We ran GFN1-xTB (tight binding) on S<sub>7</sub>SeSnW<sub>3</sub> [P3m1, No. 156] (remark: doubtful: it relaxed to a cell whose proportions differ from the given one's by over 8%) and found that its mean density of states in a window of roughly ±0.4 eV centred on E<sub>F</sub> is 0.053 states/eV per atom.
We ran DFT-r2SCAN on SnSO [Imma] (remark: doubtful: the cell and its end members may not have kept one structure) and found that its mixing enthalpy with respect to Fd-3m SnS<sub>2</sub> and Fd-3m SnO<sub>2</sub> is 22.32 meV per atom.